First-principles data

| Compound | System | Method | Remark | Result |
|---|---|---|---|---|
| BBB on Ir(111) | - | RPBE//rev-vdW-DF2 | the same calculation in rev-vdW-DF2 missed its lab check | formation energy with BH3(g) and H2(g) as reference states -3.35 eV |
| CFCO on Cu(111) | - | optB88-vdW//rev-vdW-DF2 | the same calculation in rev-vdW-DF2 missed its lab check | formation energy referenced to gas-phase H2O, CH4, HF and H2 5.03 eV |
| CNC(CH2)NC on Rh(111) | - | r²SCAN+rVV10//rev-vdW-DF2 | the same calculation in rev-vdW-DF2 missed its lab check; the slab's lower magnetic state isn't used | energy of formation from CH4(g), NH3(g) and H2(g) 6.67 eV |
| AlCl2 on Mo(321) | - | rev-vdW-DF2 | this method missed its lab check; some starts fell apart, so it may be short-lived | E_form (ref. Al(s), HCl(g), H2(g)) -4.82 eV |
| one added water molecule (whole or as two hydroxyls) in amorphous In-Ga-Zn oxide (In:Ga:Zn = 1:2:1) | mean over sites beside voids, Fermi level at the conduction band minimum, against water vapour | HISS | a learned potential made the glass; not checked against measurements, and a related check on crystals missed; without dispersion | formation energy (charge 0, as two hydroxyls) -1.01 eV; formation energy (charge 0, as a whole molecule) -0.48 eV |
| SiF3 adsorbed on Si-terminated Mo5Si3(110) | - | rev-vdW-DF2 | this method missed its lab check | energy of formation from HF(g), SiH4(g) and H2(g) -4.69 eV |
| Ru(hfac) adsorbed on Ru(0001) | hfac: hexafluoroacetylacetonate | rev-vdW-DF2 | this method missed its lab check | ΔEf (vs. Ru(s), H2O(g), CH4(g), HF(g), H2(g)) 9.12 eV |
| CNH2 adsorbed at the Ni-terminated (100) face of δ-Ni2Si, with axes b < a < c | - | RPBE//rev-vdW-DF2 | the same calculation in rev-vdW-DF2 missed its lab check | energy of formation from CH4(g), NH3(g) and H2(g) 2.52 eV |
| amorphous indium zinc oxide (In:Zn = 1:3 in atomic ratio) with interstitial oxygen | at a site where it rests at charge 0 as a peroxide ion, with O bonded to Zn at 1.98 Å, Zn at 2.04 Å, Zn at 2.42 Å, and O bonded to Zn at 1.98 Å, Zn at 2.04 Å, Fermi level at the conduction band minimum, against ½O2 | DD-PBE0 | a learned potential made the glass; not checked against measurements, and a related check on crystals missed; one site in one model | energy of formation for charge state 0 0.65 eV; energy of formation for charge state -2 -0.68 eV |
| CH3C(CH2)(CH3)N on Si-terminated tetragonal MoSi2(112) with 16.9 preadsorbed Si atoms/nm² | 1.24 nm² cell | rev-vdW-DF2 | this method missed its lab check on clean surfaces; the surface itself rearranges; the layer rearranges into a lower form than its reference | energy of formation from CH4(g), NH3(g) and H2(g) 1.50 eV; adsorption energy relative to that on the clean surface (positive = destabilized) -0.32 eV |
| +2 charge state of the peroxide created when holes self-trap in an amorphous InGaZnO4 model cooled at 270 K/ps | on atoms within a few Å of an O site at the top of the valence band, originally bonded to Zn at 1.95 Å, In at 2.10 Å, Ga at 2.12 Å, Ga at 2.13 Å, Fermi level at the conduction band minimum, against the perfect film | HISS | a learned potential made the glass; not checked against measurements, and a related check on crystals missed; one site in one model; includes a lasting rearrangement of the glass | energy of formation for charge state +2 4.52 eV |
| CH2CCHC adsorbed on Sc/Si-terminated ScSi(010) (axes c < a < b) | - | optB88-vdW//rev-vdW-DF2 | the same calculation in rev-vdW-DF2 missed its lab check | formation energy with CH4(g) and H2(g) as reference states 4.72 eV |
| H_O (one H on an O site) in amorphous In-Ga-Zn oxide with In:Ga:Zn = 10:1:1 | mean over sites, Fermi level at the conduction band minimum, against ½O2 and ½H2 | HSE06 (relaxed in HSE06) | a learned potential made the glass; not checked against measurements; some of its traps are shallow in r2SCAN, and may ionise in a larger cell | energy of formation for charge state -1 4.81 eV |
| Al(CH2CHCH2)(C2H5)* on Al/Ni-terminated NiAl(110) | - | r²SCAN+rVV10//rev-vdW-DF2 | the same calculation in rev-vdW-DF2 missed its lab check | E_form (ref. Al(s), CH4(g), H2(g)) 3.64 eV |
| F on O's site in amorphous In-Ga-Zn oxide (In:Ga:Zn = 2:2:1) | at an O site originally bonded to Ga at 1.93 Å, In at 2.09 Å, Zn at 2.15 Å, In at 2.15 Å, Fermi level at the conduction band minimum, against ½F2 and ½O2 | HISS | a learned potential made the glass; not checked against measurements; one site in one model | energy of formation for charge state +1 -0.64 eV |
| amorphous indium zinc oxide (1:5 In:Zn) with one O replaced by F | at an O site originally bonded to Zn at 1.90 Å, Zn at 1.91 Å, Zn at 1.92 Å, In at 2.30 Å, Fermi level at the conduction band minimum, against ½F2 and ½O2 | HISS | a learned potential made the glass; not checked against measurements; one site in one model; may include the glass's own relaxation; the ion has left its site, so it's more like an interstitial near a neutral vacancy | energy of formation for charge state -1 0.10 eV |
| V_Si near the interface of SiO2 on the polar faces of 4H-SiC | 5.8 Å into the 4H-SiC from interface 1, the Si face, (0001), of 4H-SiC against SiO2, at a site bonded to 4 C, Fermi level at the VBM of 4H-SiC, against Si | DFT-r2SCAN | one site in one model; the defect moves or rebonds away from this site; not checked against measurements | formation energy for a defect charge of +2 4.13 eV; formation energy for a defect charge of +1 5.10 eV; formation energy for a defect charge of 0 6.68 eV |
| AlBr2 adsorbed on the Al-terminated Al3Ta(110) surface | - | optB88-vdW//rev-vdW-DF2 | the same calculation in rev-vdW-DF2 missed its lab check | E_form (ref. Al(s), HBr(g), H2(g)) -3.52 eV |
| interstitial O in amorphous In-Ga-Zn oxide (In:Ga:Zn = 1:3:2) | at a site where it rests at charge 0 as a peroxide ion, with O bonded to Ga at 1.92 Å, Zn at 2.12 Å, and O bonded to Ga at 1.89 Å, Zn at 2.00 Å, Fermi level at the conduction band minimum, against ½O2 | DD-PBE0 | a learned potential made the glass; not checked against measurements, and a related check on crystals missed; a single hole may be bound too weakly; one site in one model | energy of formation for charge state -1 -0.26 eV |
| substitutional F at the O site in a-InGaZnO with In:Ga:Zn = 2:1:3 | at an O site originally bonded to Ga at 1.78 Å, Zn at 1.88 Å, Zn at 1.97 Å, Fermi level at the conduction band minimum, against ½F2 and ½O2 | DFT-HSE06 | a learned potential made the glass; not checked against measurements; one site in one model | energy of formation for charge state +1 -1.02 eV; energy of formation for charge state -1 0.37 eV |
| TiH(NH)F* on N/Ti-terminated TiN(100) | - | optB88-vdW//rev-vdW-DF2 | the same calculation in rev-vdW-DF2 missed its lab check | formation energy relative to Ti(s), HF(g), NH3(g) and H2(g) -3.44 eV |
| CCHCHCHC adsorbed on Si-terminated ZrSi2(021) (axes c < a < b) | - | r²SCAN+rVV10//rev-vdW-DF2 | the same calculation in rev-vdW-DF2 missed its lab check | formation energy with CH4(g) and H2(g) as reference states 6.90 eV |
| atomic Si adsorbed on Ni/Si-terminated NiSi(111) precovered with 2.6 Si per nm² | 1.54 nm² cell | rev-vdW-DF2 | this method missed its lab check on clean surfaces | formation energy with SiH4(g) and H2(g) as reference states 0.14 eV |
| amorphous indium zinc oxide (In:Zn = 1:2 in atomic ratio) with interstitial fluorine | at a site where it rests at charge -1 as a fluoride ion, with F bonded to In at 2.16 Å, In at 2.23 Å, Fermi level at the conduction band minimum, against ½F2 | HSE06 (relaxed in HSE06) | a learned potential made the glass; not checked against measurements; one site in one model | energy of formation for charge state -1 -3.07 eV |
| NH2 on a C54 TiSi2(131) surface terminated by both Si and Ti atoms (indexed with a < b < c) | - | rev-vdW-DF2 | this method missed its lab check | formation energy with NH3(g) and H2(g) as reference states -1.11 eV |
| amorphous gallium zinc oxide (1:2 Ga:Zn) with one O replaced by Cl | at an O site originally bonded to Ga at 1.92 Å, Zn at 1.96 Å, Zn at 1.99 Å, Zn at 2.09 Å, Fermi level at the conduction band minimum, against ½Cl2 and ½O2 | HISS | a learned potential made the glass; not checked against measurements; one site in one model; includes a lasting rearrangement of the glass | energy of formation for charge state +1 1.59 eV; energy of formation for charge state -1 2.32 eV |
| adsorbed SiICH3 on Si-terminated tetragonal WSi2(112) | - | r²SCAN+rVV10//rev-vdW-DF2 | the same calculation in rev-vdW-DF2 missed its lab check | formation energy referenced to gas-phase CH4, SiH4, HI and H2 -1.60 eV |
| atomic O adsorbed on Al-terminated RuAl(100) precovered with 16.7 O per nm² | 1.07 nm² cell | RPBE//rev-vdW-DF2 | the same calculation in rev-vdW-DF2 missed its lab check on clean surfaces; the surface itself rearranges; the layer rearranges into a lower form than its reference; the layer has a lower arrangement that the search missed | formation energy with H2O(g) and H2(g) as reference states -2.58 eV; adsorption energy relative to that on the clean surface (positive = destabilized) -1.75 eV |
| interstitial H in the near-interface region of a pseudomorphic Al0.25Ga0.75N/GaN(0001) heterostructure | 5.0 Å into the Al0.25Ga0.75N from interface 1, the Ga face, (0001), of GaN against Al0.25Ga0.75N, bonded to 1 N at charge +1, bonded to 1 Al + 2 Ga at charge -1, Fermi level at the VBM of GaN, against H2 molecules | DFT-HSE06 | one site in one model; not checked against measurements | formation energy for a defect charge of +1 -0.58 eV; formation energy for a defect charge of 0 2.99 eV; formation energy for a defect charge of -1 4.97 eV |
| interstitial H near the monoclinic HfO2(001)/amorphous SiO2 interface | 5.6 Å into the monoclinic HfO2 from interface 2, bonded to 1 O at charge +1, bonded to 3 Hf at charge -1, Fermi level at the VBM of monoclinic HfO2, against H2 molecules | DFT-r2SCAN | one site in one model; not checked against measurements | formation energy for a defect charge of +1 -1.87 eV |
| CH3C(CH)NC* on Co/Si-terminated CoSi(100) | - | r²SCAN+rVV10//rev-vdW-DF2 | the same calculation in rev-vdW-DF2 missed its lab check; the slab's lower magnetic state isn't used | energy of formation from CH4(g), NH3(g) and H2(g) 5.26 eV |
| F on O's site in amorphous In-Ga oxide (In:Ga = 3:1) | at an O site originally bonded to In at 2.15 Å, In at 2.16 Å, In at 2.17 Å, In at 2.21 Å, Fermi level at the conduction band minimum, against ½F2 and ½O2 | HSE06 (relaxed in HSE06) | a learned potential made the glass; not checked against measurements; one site in one model | energy of formation for charge state +1 -0.60 eV; energy of formation for charge state -1 0.78 eV |